According to HSE06, the sodium yttrium fluoride Na2YF6 (P-62m, No. 189) has a calculated band gap of 0.00 eV.
According to r²SCAN+rVV10, ZrS2I2 (P-1, No. 2) has a hole density of states mass of 4.0 m_e, an effective density of valence states at 300 K of 2e+20 per cm³ and a distance to the next valence band of 0.27 eV.
At the HSE06 level, the potassium sodium lanthanum bromide KNa2LaBr6 (R3, No. 146) shows a calculated band gap of 5.81 eV.
At the r²SCAN level, CoInZrS3 (Cmcm) shows a distance to the next valence band of its spin of 0.12 eV.
At the r²SCAN+rVV10 level, the rubidium gallium protactinium bromide RbGaPaBr6 (P-31c, No. 163) shows a net magnetic moment of 0.11 μB per atom.
According to r²SCAN, Zr4C2S (R-3m, No. 166) has an electrons per atom (filled shells, Zr 4d) of 2.9, a band centre from the Fermi level (filled shells, Zr 4d) of -2.86 eV, an electrons per atom (filled shells, C 2p) of 3.3, a band centre from the Fermi level (filled shells, C 2p) of -3.42 eV, an electrons per atom (filled shells, S 3p) of 4.7 and a band centre from the Fermi level (filled shells, S 3p) of -5.30 eV.
At the r²SCAN level, La3Pt2B2N3 (I4/mmm, No. 139) shows a colour CIELAB (L*) of 58, a colour CIELAB (a*) of 1, a colour CIELAB (b*) of -3 and a colour CIELAB (C*) of 3.
At the r²SCAN level, the strontium ruthenium oxide Sr4RuO6 (R-3c, No. 167) shows a bulk modulus of 106 GPa.